LDA (VWN) predicts that Ti<sub>3</sub>Ta<sub>3</sub>C<sub>2</sub>N<sub>4</sub> (No. 156) has a density of states within about 0.4 eV of the Fermi energy of 0.375 states/eV per atom.
HSE12s predicts that BaPtSn<sub>3</sub> (No. 107) has a density of states within about 0.4 eV of the Fermi energy of 0.297 states/eV per atom.
AM05 gives HfTi2V6Mn3 (Immm) a density of states within about 0.4 eV of the Fermi energy of 1.053 states/eV per atom.
r²SCAN+SOC predicts that Ti<sub>5</sub>VAl<sub>2</sub>C<sub>4</sub> (No. 156) has a density of states within about 0.4 eV of the Fermi energy of 0.344 states/eV per atom.
HSE06 gives La<sub>6</sub>InAgZn<sub>4</sub> (No. 139) (ε_[001] = -1.2%, uniaxial) a density of states within about 0.4 eV of the Fermi energy of 0.807 states/eV per atom.
optB86b-vdW predicts that Zr<sub>2</sub>Pt<sub>2</sub>Se<sub>7</sub>Te (No. 156) has a density of states within about 0.4 eV of the Fermi energy of 0.252 states/eV per atom.
HSE06 predicts that TiWRhGa (Imm2) has a density of states within about 0.4 eV of the Fermi energy of 0.987 states/eV per atom.
rSCAN gives L10 IrMn (P4/mmm) a density of states within about 0.4 eV of the Fermi energy of 1.112 states/eV per atom and a largest atomic spin magnetic moment of 3.404 μB.
HSE06 predicts that In2Al2N3As (Pm) has a density of states within about 0.4 eV of the Fermi energy of 0.086 states/eV per atom.
r2SCAN predicts that Pb<sub>4</sub>Hg<sub>2</sub>S<sub>3</sub>Se<sub>3</sub> (No. 12) has a density of states within about 0.4 eV of the Fermi energy of 0.098 states/eV per atom.
r2SCAN gives La<sub>2</sub>YLuPSbBi<sub>2</sub> (No. 6) a density of states within about 0.4 eV of the Fermi energy of 0.149 states/eV per atom, a highest zone-center phonon frequency of the computed cell of 225.2 cm⁻¹ and an enthalpy of mixing ΔH<sub>mix</sub> from the P2/m end members La<sub>2</sub>Y<sub>2</sub>PSbBi<sub>2</sub> and La<sub>2</sub>Lu<sub>2</sub>PSbBi<sub>2</sub> of -1.249 meV per atom.
optB86b-vdW predicts that K<sub>2</sub>SrLa<sub>3</sub>Ca<sub>6</sub> (No. 107) has a density of states within about 0.4 eV of the Fermi energy of 1.423 states/eV per atom.
HSE06 predicts that HfSc3Ta4Ga4 (I4mm) (-4.5% uniaxial strain along [100]) has a density of states within about 0.4 eV of the Fermi energy of 0.509 states/eV per atom and a σ (uniaxial, tension positive) of -14.16 GPa.
HSE06 gives Ba<sub>2</sub>Ag<sub>8</sub>ZnHg (No. 187) a density of states within about 0.4 eV of the Fermi energy of 0.338 states/eV per atom.
HSE12 predicts that Lu6As2PSb3 (C2/m) has a density of states within about 0.4 eV of the Fermi energy of 0.088 states/eV per atom.
r²SCAN+SOC predicts that TiVMoTe<sub>6</sub> (No. 8) has a density of states within about 0.4 eV of the Fermi energy of 0.530 states/eV per atom.
HSE06 predicts that Sc<sub>4</sub>MgZn<sub>3</sub>Sn<sub>4</sub> (No. 44) has a density of states within about 0.4 eV of the Fermi energy of 0.355 states/eV per atom.
LDA gives NbW<sub>2</sub>Mo<sub>9</sub> (No. 71) a density of states within about 0.4 eV of the Fermi energy of 0.596 states/eV per atom.
HSE06 predicts that Ta<sub>4</sub>Mo<sub>3</sub> (No. 191) has a density of states within about 0.4 eV of the Fermi energy of 0.627 states/eV per atom, a Hill-averaged shear modulus G<sub>H</sub> of 71.64 GPa, a polycrystalline Young's modulus (Hill) of 194.8 GPa, an elastic stiffness constant C<sub>11</sub> of 374.6 GPa, an elastic stiffness constant C<sub>12</sub> of 208.7 GPa and an elastic stiffness constant C<sub>13</sub> of 140.5 GPa.
r²SCAN+rVV10 predicts that NiPtCu<sub>8</sub> (No. 83) has a density of states within about 0.4 eV of the Fermi energy of 0.432 states/eV per atom and an enthalpy of mixing ΔH<sub>mix</sub> from the I4/m end members PtCu<sub>4</sub> and NiCu<sub>4</sub> of 4.699 meV per atom.
PBEsol gives PtAg (No. 70) a density of states within about 0.4 eV of the Fermi energy of 0.848 states/eV per atom and a highest zone-center phonon frequency of the computed cell of 200.9 cm⁻¹.
r2SCAN predicts that Hf2MoTl (Cmmm) has a density of states within about 0.4 eV of the Fermi energy of 0.514 states/eV per atom and a highest zone-center phonon frequency of the computed cell of 211.1 cm⁻¹.
HISS predicts that TiCu (Pmmm) (on the lattice of TiIr) has a density of states within about 0.4 eV of the Fermi energy of 0.462 states/eV per atom, a spin polarization around the Fermi energy of -8.57 % and a largest atomic spin magnetic moment of 1.025 μB.
HSE06 predicts that Hf<sub>4</sub>RhAg (No. 123) has a density of states within about 0.4 eV of the Fermi energy of 0.440 states/eV per atom.